1. theta-Al2O3 (space group C2/m), interstitial H, charge 0, spin 1/2, about Cs symmetry, nucleus: Al with 4 O at 1.76 to 1.82 Å and 1 H at 1.98 Å, 1.98 Å from the atom with the most spin, mean of 2 alike: PBEsol on HSE06 geometries (remark: this charge is never the stable one; the isotropic part lacks core polarization) ²⁷Al isotropic hyperfine coupling constant 15.0 MHz, axial hyperfine coupling constant b of ²⁷Al with A∥ = a + 2b 6.89 MHz
2. AlN, hydrogen at an interstitial site, charge 0, spin 1/2, about C3v symmetry, nucleus: Al with 4 N at 1.88 to 1.90 Å, 3.69 Å from the atom with the most spin, mean of 3 alike: HSE06 (remark: this charge is never the stable one; the isotropic part lacks core polarization) ²⁷Al isotropic hyperfine coupling constant 5.41 MHz, axial hyperfine coupling constant b of ²⁷Al with A∥ = a + 2b 0.59 MHz